DFT results

When a sheet of InGa2TeSe2 (+2% uniaxial strain in its plane, at right angles to a shortest lattice vector) is calculated with SCAN, the electron effective mass m* is 0.17 m_e.
When YSc2In2N5 (C2/m) is calculated with DFT (PBEsol), the electron effective mass m* is 0.72 m_e.
When C1 O2 (P4_2/mnm, no. 136) (at 1.5 gigapascals) is calculated with r²SCAN+D3(BJ), the electron effective mass m* is 0.74 m_e.
When GeSi5 (C222) (-1.5% biaxial strain in the (001) plane) is calculated with DFT (r2SCAN), the electron effective mass m* is 0.34 m_e.